When amorphous Si0.65Sr0.21Al0.14O0.86N0.573 is calculated with r2SCAN+rVV10 (remark: a learned potential made the glass), the vibrational specific heat (harmonic, T = 500 K) is 0.789 kJ/(kg K) and the vibrational specific heat (harmonic, T = 600 K) is 0.836 kJ/(kg K). When amorphous Al63Zr27Hf10 oxide is calculated with r2SCAN+rVV10 (remark: a learned potential made the glass), the vibrational specific heat (harmonic, T = 500 K) is 0.664 kJ/(kg K) and the vibrational specific heat (harmonic, T = 600 K) is 0.694 kJ/(kg K). We ran r2SCAN+rVV10 on amorphous Sb47Te53 (remark: a learned potential made the glass) and found that its vibrational specific heat (harmonic, T = 100 K) is 0.169 kJ/(kg K), its vibrational specific heat (harmonic, T = 150 K) is 0.185 kJ/(kg K), its vibrational specific heat (harmonic, T = 200 K) is 0.191 kJ/(kg K), its vibrational specific heat (harmonic, T = 250 K) is 0.194 kJ/(kg K), its vibrational specific heat (harmonic, T = 300 K) is 0.196 kJ/(kg K) and its vibrational specific heat (harmonic, T = 400 K) is 0.197 kJ/(kg K). When amorphous Ti53Ta36Al11 oxide is calculated with r2SCAN+rVV10 (remark: a learned potential made the glass), the vibrational specific heat (harmonic, T = 100 K) is 0.171 kJ/(kg K), the vibrational specific heat (harmonic, T = 150 K) is 0.265 kJ/(kg K), the vibrational specific heat (harmonic, T = 200 K) is 0.340 kJ/(kg K), the vibrational specific heat (harmonic, T = 250 K) is 0.398 kJ/(kg K), the vibrational specific heat (harmonic, T = 300 K) is 0.441 kJ/(kg K) and the vibrational specific heat (harmonic, T = 400 K) is 0.499 kJ/(kg K). We ran r2SCAN+rVV10 on amorphous 65.2ZnO-12.4Ga2O3-22.5WO3 (mol%) (remark: a learned potential made the glass) and found that its vibrational specific heat (harmonic, T = 500 K) is 0.488 kJ/(kg K) and its vibrational specific heat (harmonic, T = 600 K) is 0.504 kJ/(kg K). When amorphous Fe70B15Cr15 is calculated with r2SCAN (remark: a learned potential made the glass), the vibrational specific heat (harmonic, T = 500 K) is 0.487 kJ/(kg K) and the vibrational specific heat (harmonic, T = 600 K) is 0.494 kJ/(kg K). When amorphous Hf57Ta37Zr6 oxide is calculated with r2SCAN+rVV10 (remark: a learned potential made the glass), the vibrational specific heat (harmonic, T = 500 K) is 0.336 kJ/(kg K) and the vibrational specific heat (harmonic, T = 600 K) is 0.348 kJ/(kg K). We ran r2SCAN on amorphous Fe60Ni20B20 (remark: a learned potential made the glass) and found that its vibrational specific heat (harmonic, T = 500 K) is 0.496 kJ/(kg K) and its vibrational specific heat (harmonic, T = 600 K) is 0.505 kJ/(kg K).